Simulation summary

SCAN run on MnHgSe2 (space group R3m, no. 160) (remark: doubtful) finished: density of states N(E) averaged over approximately E_F ± 0.2 eV = 0.013 states/eV per atom